Crystal  Symmetry  Case  measured  Method  Remark  Result
Sc2CF2  R-3m  -  -  GLLB-SC  doubtful  harmonic mean of the directional hole effective masses 1.228 mₑ
C6H2Br2N2O  #19  at 4 GPa  -  rVV10  doubtful  harmonic mean of the directional hole effective masses 4.631 mₑ
GaGeS3  P-31m  -  -  vdW-DF3-opt2  -  harmonic mean of the directional hole effective masses 0.989 mₑ
LiAgPb2Te2F2  P-4m2  -  -  r2SCAN meta-GGA  doubtful  harmonic mean of the directional hole effective masses 0.420 mₑ
Al4S4SeTe  C2/m  -  -  DFT (PBEsol)  -  harmonic mean of the directional hole effective masses 0.936 mₑ; median energy of optical transitions 3.721 eV
Mg4Sn3GeSb8  P1  -  -  TPSS  -  harmonic mean of the directional hole effective masses 0.151 mₑ
C16H30Si2  #2  at 0.5 GPa  -  TASK  -  harmonic mean of the directional hole effective masses 2.754 mₑ
α-molybdenum(IV) telluride  -  under biaxial strain of +1.5% in the (11-20) plane  -  r²SCAN+rVV10  -  harmonic mean of the directional hole effective masses 1.369 mₑ; E_strain 3.074 meV per atom; mean in-plane normal stress in the tension-positive convention 1.236 GPa
C2H5O3Re  #14  at 1.5 GPa  -  SCAN  doubtful  harmonic mean of the directional hole effective masses 6.016 mₑ
elemental selenium  #15  at 2 GPa  Se (trigonal, P3121) at ambient pressure: hole mass 1.4 m_e (density-of-states)  TASK  -  harmonic mean of the directional hole effective masses 0.306 mₑ
SnGe2SiO8  #65  uniaxial strain ∥ [010]: +0.8%  -  mBJ  -  harmonic mean of the directional hole effective masses 1.797 mₑ
Al3Ga2N5  I-4m2  -  -  optPBE-vdW  -  harmonic mean of the directional hole effective masses 0.634 mₑ